Calculations on LiSTl in P3m1, no. 156 with r²SCAN+D4 yield a cell volume per atom of 24 Å³ per atom.
Calculations on CoPt3 in Pm-3m with PET-OMat-S (machine-learned potential) (remark: without LO-TO splitting) yield an ω_max(Γ) of 188 cm^-1.
Calculations on BrC₂NO in P1̄, no. 2 (at 3 GPa) with rVV10 (remark: without LO-TO splitting) yield an ω_max(Γ) of 2215 cm^-1.
Calculations on Ir₃Ta in P6₃/mmc, no. 194 with GGA-PBEsol yield an ab-plane electron-phonon resistivity at 300 K of 10.11 μΩ·cm, a c-axis resistivity due to electron-phonon scattering at 300 K of 7.271 μΩ·cm, a λe-ph of 0.206 and an electron mean free path λ (300 K) of 17.33 nm.
Calculations on ordered Mg₀.₂Zn₀.₈O in R3m, no. 160 with HSE yield a theoretical electronic band gap of 2.7 eV. In the lab, Mg0.2Zn0.8O (alloy, wurtzite, P63mc) shows an optical gap of 3.75 eV (film, 300 K, nominal composition, Mg fraction 0.1725 by EDX, Tauc plot of absorption).
With HISS, we obtain for silver tantalate (AgTaO₃) in C2/m, no. 12 (ε_biax = -1.6% in the (010) plane) a theoretical electronic band gap of 4.1 eV.
Calculations on Al₅N₂P₃ in Imm2, no. 44 with BEEF-vdW (remark: doubtful: the gap is so narrow that the bands may be inverted) yield a directional harmonic mean hole mass ⟨1/mh*⟩⁻¹ of 0.467 m_0.
With HSE, we obtain for Bi₃Hf₄Ir₄Sb in P4̄3m, no. 215 a directional harmonic mean hole mass ⟨1/mh*⟩⁻¹ of 0.161 m_0 and an enthalpy of mixing ΔH_mix from the F4̄3m end members HfIrSb and HfIrBi of 1.260 meV/atom.
With HSE06+D3(BJ), we obtain for Ga4Se5S in Cm a Γ-point frequency of the computational cell's topmost phonon branch of 366.2 cm^-1 and an enthalpy of mixing ΔH_mix from the Cmc21 end members Ga₂S₃ and Ga₂Se₃ of 6.433 meV/atom.
With HSE, we obtain for B₄Zr₃ in Immm, no. 71 a density of states within about 0.4 eV of the Fermi energy of 0.354 states/eV per atom.
Calculations on SeTe₃WZr in P3m1, no. 156 with rev-vdW-DF2 (remark: doubtful: it includes the strain energy of another functional's geometry) yield an E_form of -0.5 eV per atom.
With r²SCAN, we obtain for famatinite-type In₀.₇₅Ga₀.₂₅As a mass density of 5.498 g/cm^3, an average nearest-neighbor distance of 2.535 angstrom, a unit-cell edge length a of 6.000 angstrom, a length of lattice vector c of 11.98 angstrom and an average distance from the As site to its 4 nearest neighbors of 2.599 angstrom.
Calculations on palladium monotelluride (PdTe) in R3m, no. 160 with WC yield a density of states within about 0.2 eV of the Fermi energy of 0.463 states/eV per atom.
Calculations on Pb₅Se₆Sr in C2/m, no. 12 with GGA-PBEsol yield a cell volume per atom of 29 Å³ per atom.
With r²SCAN+D3(BJ), we obtain for HfI₆Ru in P3̄1m, no. 162 (ε_biax = -1.5% in the (0001) plane) (remark: without LO-TO splitting) an ω_max(Γ) of 199 cm^-1.
Calculations on As₂In₄NP in Cm, no. 8 with r²SCAN+rVV10 yield a theoretical electronic band gap of 0.0 eV.
With r²SCANh, we obtain for Cs₂HgSe in Fm3̄m, no. 225 a theoretical Eg (direct) of 2.697 eV.
With HSE, we obtain for AgAlTiZn in Pmmm, no. 47 (remark: doubtful: it relaxed to a cell whose proportions differ from the given one's by over 8%) an E_form of -0.2 eV per atom.
With PET-OMAD-S (machine-learned potential), we obtain for Al₃AsInN₃ in Pm, no. 6 an E_form of -0.7 eV per atom.
Calculations on BrCl₃NaRbTl₂ in Pm, no. 6 with LDA (remark: doubtful: it includes the strain energy of another functional's geometry) yield an E_form of -1.5 eV per atom.
Calculations on Ba₄S₂SeTe in Pmmm, no. 47 with HSE yield a cell volume per atom of 37 Å³ per atom.
With GGA-PBEsol, we obtain for PtRu₃ in Pm3̄m, no. 221 a mass density of 15.10 g/cm^3, an average nearest-neighbor distance of 2.686 angstrom, a unit-cell edge length a of 3.798 angstrom, an average distance from Pt to its 12 nearest neighbors of 2.686 angstrom and an average distance from Ru to its 12 nearest neighbors of 2.686 angstrom.
Calculations on Sr2Ag3In in Cm with SG4 yield an E_form of -0.3 eV per atom.
With HSE, we obtain for SSe₂Sr₃ in P3̄m1, no. 164 a theoretical electronic band gap of 3.1 eV.